Relaxed structures from a DFT study of cleavage through a sheet of Ge on Si sites in the (111) plane of Si (Fd-3m); 3.9 Ge per nm² or 1 per 2 primitive cells of the plane, neutral cell, cut between atomic planes 2.36 Å apart

They can include metastable forms, forms that only their symmetry keeps from distorting, and reference structures, such as a clean host or a free molecule. Many lattices were held, and may come from another functional. Learned potentials proposed many of the starting structures, and made any amorphous part.

A slab (1 Ge and 23 Si atoms), relaxed in r2SCAN with the first 8 atoms held:
24
Lattice="3.8467 0 0 0 6.6626 0 0 0 29" pbc="T T F"
Si 3.845 0 12.532
Si 1.922 3.331 12.532
Si 1.922 1.11 13.317
Si 3.845 4.442 13.317
Si 1.922 1.11 15.672
Si 3.845 4.442 15.672
Si 3.845 2.221 16.458
Si 1.922 5.552 16.458
Si 3.845 1.15 5.851
Si 1.922 0.023 6.317
Si 1.922 4.513 7.116
Si 3.845 3.123 7.162
Si 1.922 5.479 9.338
Si 3.845 2.286 9.397
Si 3.845 6.653 10.076
Si 1.922 3.315 10.25
Si 1.922 5.57 18.742
Si 3.845 2.239 18.908
Si 3.845 6.611 19.581
Si 1.922 3.402 19.668
Si 3.845 5.812 21.817
Si 1.922 4.432 21.885
Si 1.922 2.247 22.596
Ge 3.845 1.1 23.279

A slab (1 Ge and 23 Si atoms), relaxed in r2SCAN with the first 8 atoms held:
24
Lattice="3.8467 0 0 0 6.6626 0 0 0 29" pbc="T T F"
Si 0 0 12.532
Si 1.923 3.331 12.532
Si 1.923 1.11 13.317
Si 0 4.442 13.317
Si 1.923 1.11 15.672
Si 0 4.442 15.672
Si 0 2.221 16.458
Si 1.923 5.552 16.458
Si 0 1.154 5.85
Si 1.923 0.024 6.309
Si 1.923 4.515 7.117
Si 0 3.125 7.161
Si 1.923 5.479 9.339
Si 0 2.285 9.397
Si 0 6.653 10.076
Si 1.923 3.315 10.249
Si 1.923 5.574 18.741
Si 0 2.234 18.91
Si 1.923 3.408 19.647
Si 0 6.605 19.594
Si 0 5.771 21.833
Si 1.923 4.381 21.865
Ge 1.923 2.168 22.693
Si 0 0.998 23.268

A slab (1 Ge and 23 Si atoms), relaxed in r2SCAN with the first 8 atoms held:
24
Lattice="3.8467 0 0 0 6.6626 0 0 0 29" pbc="T T F"
Si 3.844 0 12.532
Si 1.921 3.331 12.532
Si 1.921 1.11 13.317
Si 3.844 4.442 13.317
Si 1.921 1.11 15.672
Si 3.844 4.442 15.672
Si 3.844 2.221 16.458
Si 1.921 5.552 16.458
Si 3.844 1.153 5.849
Si 1.921 0.026 6.315
Si 1.921 4.515 7.116
Si 3.844 3.124 7.162
Si 1.921 5.481 9.336
Si 3.844 2.287 9.399
Si 3.844 6.653 10.077
Si 1.921 3.319 10.249
Si 1.921 5.552 18.746
Si 3.844 2.208 18.904
Si 1.921 3.385 19.613
Si 3.844 6.572 19.625
Si 1.921 4.169 21.849
Si 3.844 5.561 21.843
Ge 3.844 1.126 22.655
Si 1.921 2.281 23.281

A slab (1 Ge and 23 Si atoms), relaxed in r2SCAN with the first 8 atoms held:
24
Lattice="3.8467 0 0 0 6.6626 0 0 0 29" pbc="T T F"
Si 0 0 12.532
Si 1.923 3.331 12.532
Si 1.923 1.11 13.317
Si 0 4.442 13.317
Si 1.923 1.11 15.672
Si 0 4.442 15.672
Si 0 2.221 16.458
Si 1.923 5.552 16.458
Si 0 1.153 5.851
Si 1.923 0.027 6.32
Si 1.923 4.515 7.115
Si 0 3.125 7.164
Si 1.923 5.482 9.336
Si 0 2.288 9.399
Si 0 6.654 10.076
Si 1.923 3.32 10.249
Si 1.923 5.553 18.752
Si 0 2.2 18.892
Si 1.923 3.375 19.589
Si 0 6.568 19.648
Si 1.923 4.105 21.824
Si 0 5.479 21.858
Si 0 1.018 22.512
Ge 1.923 2.139 23.257

A periodic cell of the crystal with a sheet of the guest (1 Ge and 23 Si atoms), relaxed in r2SCAN with its height free:
24
Lattice="3.8467 0 0 0 6.6626 0 0 0 18.885" pbc="T T T"
Si 1.922 1.115 1.213
Si 3.846 4.447 1.177
Si 3.846 2.23 1.981
Si 1.922 5.552 1.975
Si 3.846 2.227 4.336
Si 1.922 5.552 4.332
Si 3.846 0.002 5.116
Si 1.922 3.333 5.123
Si 3.846 0.002 7.473
Si 1.922 3.334 7.476
Si 1.922 1.112 8.26
Si 3.846 4.443 8.26
Si 1.922 1.114 10.617
Si 3.846 4.444 10.615
Si 3.846 2.223 11.405
Si 1.922 5.554 11.396
Si 1.922 5.556 13.749
Si 3.846 2.224 13.763
Si 1.922 3.339 14.544
Si 3.846 6.661 14.539
Si 1.922 3.364 16.898
Si 3.846 6.643 16.888
Ge 1.922 1.116 17.701
Si 3.846 4.448 17.7
